crystal  symmetry  system  functional  remark  result
Sc$_2$CO  P$\bar{6}$m2, no. 187  -  DFT-PBEsol  -  average DOS within approximately ±0.2 eV of the Fermi level 0.078 states/eV per atom
orthorhombic ReVMo2S8  #25  neutral Vac_Mo (site 2 of 2), 24-atom host supercell  SCAN  doubtful  average DOS within approximately ±0.4 eV of the Fermi level 0.392 states/eV per atom
Ir2PdNiSi4  Pm  -  DFT-PBEsol  -  mean interatomic distance between silicon and its 8 nearest neighbouring atoms 2.518 Å
ScSbSTe$_2$  Cm, no. 8  -  PBE+D3(BJ)  -  mean atomic volume 27.3 Å³ per atom
ordered Mg$_{0.25}$Zn$_{0.75}$S$_{0.5}$Se$_{0.5}$(11$\bar{2}$0) surface  P3m1, no. 156  6.0 Å film  PBEsol+D3  -  ionization potential 5.90 eV
ordered Mg$_{0.5}$Zn$_{0.5}$Te$_{0.5}$Se$_{0.5}$  R3m, no. 160  -  DFT-PBEsol  -  mean atomic volume 27.3 Å³ per atom
Sn4S7O  P1  -  DFT-r2SCAN  doubtful: it includes the strain energy of another functional's geometry  excess enthalpy over a mechanical mixture of Pbcn SnO$_2$ and Pbcn SnS$_2$ 77.12 meV/atom
ordered Ga$_{0.5}$Al$_{0.5}$N  R$\bar{3}$m, no. 166  -  DFT-PBE  -  a 2.951 Å; unit-cell edge length c 14.46 Å
In$_2$WO$_6$(001) surface  P4$_2$/mnm, no. 136  4.8 Å film  DFT-HSE06  -  ionization potential 6.03 eV
MoGe$_2$  Pnma, no. 62  neutral missing molybdenum atom, 24-atom cell  DFT-PBE  -  average outward relaxation of the first-neighbor shell around the defect -0.026 Å; maximum atomic displacement in the host lattice 0.276 Å
MoCo(101) surface  P4/mmm, no. 123  17.0 Å film  AM05  -  E$_{vac}$ − E$_F$ 4.72 eV
Mg$_5$Cd(010) surface  C2/m, no. 12  14.3 Å film  DFT-PBE  -  average DOS within approximately ±0.2 eV of the Fermi level 0.435 states/eV per atom
TiW$_2$CN$_2$  P$\bar{6}$m2, no. 187  -  DFT-PBEsol  -  minimum optical phonon frequency ω$_{min}$ at the Γ point (imaginary modes negative) 147.4 cm-1
IrNiSi2  Pmn21  (100) surface, 3.5 Å film  vdW-DF-C09  doubtful: it includes the strain energy of another functional's geometry  surface energy σ 2.38 J/m2
PbCdTe$_2$(11$\bar{2}$0) surface  R$\bar{3}$m, no. 166  9.0 Å film  PET-MAD-S 1.6 (machine-learned potential)  -  surface energy σ 0.19 J/m2
ε-Ti2N  P42/mnm  (001) surface, 7.5 Å film  r2SCAN+rVV10  -  E$_{vac}$ − E$_F$ 3.26 eV